Calculated properties

Mn(C3H4N2)2(H2O)4²⁺ (aq), octahedral, sextet, ligand bound by 2 ring N, protonated at ring N ×2; ligand, in any protonation state: pyrazole by B3LYP-D4/C-PCM with 12 explicit outer waters -> ⟨r(Mn–N_ring)⟩ 2.236 Å, mean Mn–O(H2O) bond length 2.237 Å, total number of HBs donated to the outer solvating waters 10, total number of HBs accepted from the outer solvating waters 3